Calculated properties

[DFT (r2SCAN)] La2Rh3PtP4 (C222), Ru substituting for Rh (4-fold site), 1 in 9: density of states within about 0.4 eV of the Fermi level = 0.436 states/eV per atom
[SG4] intermetallic Ti3In (P4/mmm, No. 123): density of states within about 0.4 eV of the Fermi level = 1.525 states/eV per atom
[AM05] TiCr2 (Fd-3m), Ag substituting for Ti, 12.5% Ag: density of states within about 0.4 eV of the Fermi level = 0.880 states/eV per atom
[r2SCAN+SOC] CaAgAl6 (P4/mmm), Pb substituting for Al (4-fold site), 1 in 24: density of states within about 0.4 eV of the Fermi level = 0.245 states/eV per atom
[DFT (r2SCAN)] yttrium nickel arsenide (Y2NiAs2) (P6_3/mmc, No. 194), scandium-for-yttrium substitution (ScY), 1 in 12: density of states within about 0.4 eV of the Fermi level = 0.256 states/eV per atom
[TASK] calcium platinum silver germanide (Ca2Pt3AgGe4) (P-4m2, No. 115): density of states within about 0.4 eV of the Fermi level = 0.378 states/eV per atom
[DFT (r2SCAN)] ordered Hf0.5Zr1.5CN (Pmm2, No. 25): density of states within about 0.4 eV of the Fermi level = 0.225 states/eV per atom
[hybrid DFT (HSE06)] intermetallic Ta3Mo13 (Amm2, No. 38), hafnium-for-tantalum substitution (HfTa) (site 1 of 2), 1 in 6: density of states within about 0.4 eV of the Fermi level = 0.402 states/eV per atom
[DFT (r2SCAN)] Cu10Sn3 (P63/m), Sb substituting for Sn, 1 in 6: density of states within about 0.4 eV of the Fermi level = 0.225 states/eV per atom
[DFT (PBEsol)] intermetallic Pd2AuZn (P4/mmm, No. 123): density of states within about 0.4 eV of the Fermi level = 0.285 states/eV per atom
[DFT (LDA)] intermetallic Ti2VMo5 (I4/mmm, No. 139), niobium-for-vanadium substitution (Nb(V)), 1 in 4: density of states within about 0.4 eV of the Fermi level = 1.025 states/eV per atom
[mBEEF] intermetallic Ti2NbAl9 (Immm, No. 71): density of states within about 0.4 eV of the Fermi level = 0.358 states/eV per atom
[DFT (PBEsol)] La12AsPS10 (C2/m, No. 12): density of states within about 0.4 eV of the Fermi level = 0.479 states/eV per atom, energy of mixing from La6PS5 and La6AsS5 in the C2/m structure = 0.166 meV/atom
[OFR2] AlNbCN (P3m1, No. 156), chlorine-for-carbon substitution (ClC), 1 in 9: density of states within about 0.4 eV of the Fermi level = 0.342 states/eV per atom
[PBEsol+D3(BJ)] Sb2AsS2 (C2/m, No. 12): density of states within about 0.4 eV of the Fermi level = 0.047 states/eV per atom
[r2SCAN+D3(BJ)] tetragonal yttrium dicarbide (I4/mmm, No. 139), sodium-for-yttrium substitution (NaY), 1 in 8: density of states within about 0.4 eV of the Fermi level = 0.227 states/eV per atom
[r2SCAN+SOC] intermetallic TaNb2Mo3 (P4/mmm, No. 123): density of states within about 0.4 eV of the Fermi level = 0.712 states/eV per atom
[r2SCAN+D3(BJ)] L21 ScAu2Al, neutral gold vacancy (VAu), 32-atom cell: density of states within about 0.4 eV of the Fermi level = 0.424 states/eV per atom
[HSE12s] ordered AlP0.5As0.5 (R-3m, No. 166), neutral antisite arsenic on the phosphorus sublattice (AsP), 32-atom cell: density of states within about 0.4 eV of the Fermi level = 0.256 states/eV per atom
[hybrid DFT (HSE06)] calcium copper oxide (CaCuO2) (P4/mmm, No. 123), iridium-for-copper substitution (IrCu), 1 in 8: density of states within about 0.4 eV of the Fermi level = 0.004 states/eV per atom, net spin moment of the cell = 2 μB, largest spin moment on one atom = 0.665 μB
[BEEF-vdW] intermetallic Ta3Mo4Cr (P4/mmm, No. 123), cobalt-for-chromium substitution (CoCr), 1 in 4: density of states within about 0.4 eV of the Fermi level = 0.657 states/eV per atom, spin polarisation near the Fermi level = 0.87 %, net spin moment of the cell = 1.718 μB, largest spin moment on one atom = 1.361 μB
[DFT (r2SCAN)] intermetallic Zr4NbAu3 (P4/mmm, No. 123), palladium-for-gold substitution (PdAu) (8-fold site), 1 in 12: density of states within about 0.4 eV of the Fermi level = 1.059 states/eV per atom
[HSEsol] intermetallic YNiAl3 (Pnma, No. 62): density of states within about 0.4 eV of the Fermi level = 0.352 states/eV per atom
[MS2] intermetallic MgYCu2 (Fm-3m, No. 225), palladium-for-copper substitution (PdCu), 12.5% Pd: density of states within about 0.4 eV of the Fermi level = 0.622 states/eV per atom